Calculated properties

With optB88-vdW//r2SCAN+rVV10, we obtain for bis(ethylcyclopentadienyl)ruthenium adsorbed on a full inhibitor layer of (dimethylamino)trimethylsilane (bound by SiMe3(NMe2) → SiC5H14N* + ½ H2; 1.9 per nm²), less one molecule per cell, on bare Ru(0001) (1.57 nm² cell) (remark: not checked against measurements) an adsorption energy for molecular (undissociated) adsorption, negative if favorable of -0.83 eV.